Calculated properties

| Compound | Space group | Case | Method | Remark | Result | observed |
|---|---|---|---|---|---|---|
| Y4Pd2Ag(10-11) | R-3m | 4.2 Å thick | r2SCAN | - | surface energy per unit area 1.03 J/m² | - |
| Cs2VCl4Br2 | I4/mmm | - | MACE-MPA-0 (machine-learned potential) | - | atomic volume 35.2 A^3/atom | - |
| Cd5HgS2Te4 | P3m1 | Te-site As (site 4 of 4), 1-in-12 replacement | PBEsol+D3(BJ) | doubtful | net spin magnetic moment per cell 0.164 μ_B; maximum local spin moment 0.032 μ_B | - |
| ZnInSn(110) | F-43m | 9.3 Å thick | r2SCAN+rVV10 | - | electron work function 4.21 eV | - |
| V4Cr5(110) | I4/mmm | 6.1 Å thick | PBEsol | - | electron work function 4.94 eV | - |
| Ti3Ru | Immm | - | HSE06 | - | calculated energy gap 0.00 eV | - |
| Y6Zn3Si2Ge | C2/m | - | r2SCAN | - | bulk modulus 73 GPa | - |
| Ba2NbO4(001) | I4/mmm | 13.2 Å thick | optPBE-vdW | - | electron work function 2.43 eV | - |
| Sc2Sb2Se3Te3 | Cm | sheet, 2 layers | LDA | doubtful | VBM depth below vacuum 4.38 eV | - |
| Zr6PdIn | Pm-3 | In-site Pb, 1-in-4 replacement | HSE06 | - | substitution energy E_sub 0.02 eV | - |
| Sc4GeO8(100) | C2/m | 10.1 Å thick | vdW-DF3-opt2 | - | VBM depth below vacuum 8.37 eV | - |
| double perovskite MgLa2GeO6 | - | La-site Ba, 1-in-6 replacement | HSE06 | - | calculated largest E_g near the Fermi energy 5.402 eV; calculated gap between the highest occupied and lowest unoccupied levels 0.000 eV; net spin magnetic moment per cell 1 μ_B; maximum local spin moment 0.285 μ_B | - |
| hexagonal close-packed tin(11-20) | - | 6.7 Å thick | rVV10 | - | calculated energy gap 0.00 eV | bulk Sn (α): band gap = 0.0 eV (0 K, direct) |
| TaNb2MoS8 | P1 | Nb-site Sb (site 2 of 2), 1-in-4 replacement | HSE06 | - | electronic density of states near the Fermi level (within about 0.4 eV) 0.389 states/eV per atom | - |
| PdNi4Cu4(110) | I4/mmm | 10.7 Å thick | PBEsol | - | electronic density of states near the Fermi level (within about 0.2 eV) 1.384 states/eV per atom; electron spin polarization in an energy window around E_F -59.81 %; maximum local spin moment 0.541 μ_B | - |
| Hf2Co6B(111) | Fm-3m | 4.3 Å thick | PBEsol | - | electron work function 4.75 eV | - |
| TiCu2 | Cmcm | - | HSE06 | - | calculated energy gap 0.00 eV | - |
| Pt5PbSi | P4/mmm | neutral Pt vacancy (11-fold site), 28-atom cell | HSE06 | - | electronic density of states near the Fermi level (within about 0.4 eV) 0.154 states/eV per atom | - |
| LaY4Se5 | R-3m | neutral Se monovacancy (site 2 of 3), pure-element reservoirs, 30-atom supercell | PBEsol | - | formation energy 3.93 eV | - |
| ZrVSb | - | (100) slab, thickness: approx. 8 Å, indexing: ordered cell | HSE06 | - | electron work function 4.18 eV | - |
| Sc5Te2 | Cmcm | neutral Te self-interstitial, 28 atoms/cell | SG4 | - | electronic density of states near the Fermi level (within about 0.4 eV) 0.959 states/eV per atom | - |
| chalcopyrite copper aluminum disulfide | - | Al-site Au, 1-in-8 replacement | r2SCAN+D3(BJ)-ATM | doubtful | net spin magnetic moment per cell 0.427 μ_B; maximum local spin moment 0.036 μ_B | - |
| Pt5Ni3Si8 | Pm | neutral Si monovacancy (site 6 of 8), pure-element reservoirs, 32-atom supercell | optB88-vdW | doubtful: it includes the strain energy of another functional's geometry | formation energy 0.48 eV | - |
| CrPt7 | Fm-3m | - | PBEsol | - | elastic tensor component C44 98.44 GPa; maximum local spin moment 2.972 μ_B; polycrystalline Poisson's ratio ν (Hill average) 0.361 | - |